Calculated properties

Compound; Space group; Functional; Remark; Formation energy [eV per atom]
Mn4Fe4PdPtNi2; #8; MACE-MPA-0 (machine-learned potential); -; 0.0
ScCuAgAl3; #194; revTPSS; doubtful: it includes the strain energy of another functional's geometry; -0.2
Mo2ReS4Se2; #8; PET-MAD-S 1.6 (machine-learned potential); doubtful: it includes the strain energy of another functional's geometry; -0.7
MgHgZnS3; #44; SCAN; doubtful: it includes the strain energy of another functional's geometry; -0.9
NbV3O10; Pm; SOGGA; doubtful: it includes the strain energy of another functional's geometry; -2.4
ordered CoAl1.5Ga0.5; #224; PET-OMat-S (machine-learned potential); -; -0.3
YPd2Zn4; P42/mnm; DFT (LDA); doubtful: it includes the strain energy of another functional's geometry; -0.5
TiNb4C4; #87; vdW-DF3-opt1; -; -0.7
CaLa2Au6; #191; DFT-PBEsol; -; -0.7
Rb2CuAuCl6; #139; DFT (LDA); doubtful: it includes the strain energy of another functional's geometry; -1.3
Co6GaAl5; #65; hybrid DFT (HSE06); doubtful: it includes the strain energy of another functional's geometry; -0.4
ordered Mg0.5Zn0.5Se; #26; r2SCAN+D3(BJ)+SOC; doubtful: it includes the strain energy of another functional's geometry; -1.1
TiTaVNbO8; #25; DFT-PBEsol; -; -2.7
Ta5VPt2; #115; DFT-PBEsol; -; -0.4
Sn3Ge2Si7; Cm; MS-B86bl; doubtful: it includes the strain energy of another functional's geometry; 0.1
Pd2AuCu3; #123; hybrid DFT (HSE06); doubtful: it includes the strain energy of another functional's geometry; -0.2
PbAtI; Cm; DFT (LDA); -; -0.8
Y3Ge2; #127; PET-OMat-S (machine-learned potential); -; -0.8
CaMgAu4In2; R-3m; r2SCAN+SOC; doubtful: it includes the strain energy of another functional's geometry; -0.5
Ba2SrIn; P4/mmm; r2SCAN+SOC; doubtful: it includes the strain energy of another functional's geometry; -0.3
ordered Ba0.5Sr0.25Ca0.25S; #65; DFT (LDA); doubtful: it includes the strain energy of another functional's geometry; -2.2
La2Cu2O5; #12; DFT (r2SCAN); -; -2.4
Li2BaAs2; I4/mmm; hybrid DFT (HSE06); -; -1.0
Sc6Ga2N; Fm-3m; SOGGA; doubtful: it includes the strain energy of another functional's geometry; -0.8
ordered Zr4Mo0.5W0.5Ge3; #121; r2SCAN+rVV10; -; -0.8
ordered Rb0.5K0.5Cl; #225; OFR2; doubtful: it includes the strain energy of another functional's geometry; -2.0
Mg2MnGaN4; #31; hybrid DFT (HSE06); -; -0.4
InGa5BAs7; #160; DFT (r2SCAN); -; -0.3
TaMoCo5Pt; #38; DFT-PBEsol; -; -0.2
Pb8S2TeSe5; I4/mmm; hybrid DFT (HSE06); -; -0.6
YHBrI; #186; optB88-vdW; doubtful: it includes the strain energy of another functional's geometry; -1.7
MnTa2F12; P-1; hybrid DFT (HSE06); doubtful: it includes the strain energy of another functional's geometry; -3.3